DFT results

Crystal, Symmetry, System, Theory, Remark, Substitutional energy [eV]
MoTiC2, R-3m, "Nb_{Mo} center, 1 in 7", WC, doubtful: it includes the strain energy of another functional's geometry, -1.1
6R-TaS2, -, "F_{S} center (site 4 of 4), 1 in 16", r²SCAN+D3(BJ), -, -1.7
Al8Mo3, C2/m, "Li_{Al} center (site 4 of 4), 1 in 24", PBEsol, -, 1.1
delafossite AlAgO2, R-3m, "P_{O} center, 1 in 26", PBEsol, -, 6.7
B2 CoSc, -, "W_{Sc} center, 1 in 16", r²SCAN, doubtful, 0.5
PdTa2Se6, C2/m, "As_{Se} center (site 3 of 3), 1 in 30", rVV10, -, 1.3
InAuLaSr, F-43m, "Ca_{La} center, 1 in 8", PBEsol, -, 0.2
GaIn3S4, P2/m, "As_{S} center (site 1 of 4), 1 in 16", HSE06, doubtful: it includes the strain energy of another functional's geometry, 2.2
VCs2F4, I4/mmm, "Cl_{F} center (next to 1 V), 1 in 20", r²SCAN, not the ground state, 2.1
Al3Au4La2Si, P-4m2, "Pt_{Au} center (site 1 of 3), 1 in 16", WC, doubtful: it includes the strain energy of another functional's geometry, -0.6
HfGeSiN4, I2_12_12_1, "Sb_{Si} center, 1 in 4", GAM, doubtful: it relaxed to a cell whose proportions differ from the given one's by over 8%, 4.8
RhLa2Si3, P6/mmm, "Ga_{Si} center, 1 in 12", r²SCAN, -, 0.4
VAgSrO4, P2_1/m, "Ti_{V} center, 1 in 4", AM05, doubtful: it includes the strain energy of another functional's geometry, 0.5
In5PdSc, P4/mmm, "Hf_{Sc} center, 1 in 4", SevenNet-l3i5 (machine-learned potential), -, 0.8
Ga2Pd4HfSc, P-6m2, "W_{Hf} center, 1 in 4", r²SCAN+SOC, doubtful: it includes the strain energy of another functional's geometry, 3.4
ZnBe3Te4, P-43m, "S_{Te} center, 1 in 32", r²SCAN, -, -0.8
GaCu2Zr, Fm-3m, "Si_{Ga} center, 1 in 8", PET-OMAD-S (machine-learned potential), -, 0.3
GaRu4Ti5, P4/mmm, "Al_{Ga} center, 1 in 4", r²SCAN+SOC, doubtful: it includes the strain energy of another functional's geometry, 0.1
L12-ordered PtFe3, -, "Sn_{Pt} center, 1 in 8", BEEF-vdW, doubtful: it includes the strain energy of another functional's geometry, 0.8
AlCu3Ag4, R3m, "Au_{Ag} center (site 1 of 4), 1 in 16", PBEsol, -, -0.3
Rh2WO6, P42/mnm, "Cr substituting for W, 1 in 4", HSE06, -, 2.8
TiOsRuSi, F-43m, "Ga substituting for Si, 1 in 8", PET-OMat-S (machine-learned potential), -, 0.6
ZnCu2GeTe4, I-42m, "Ir_{Cu} center, 1 in 8", SevenNet-0+D3(BJ) (machine-learned potential), -, 0.5
Rh2CaSrGe2, P4mm, "Sc_{Ca} center, 1 in 4", PBEsol, -, -0.1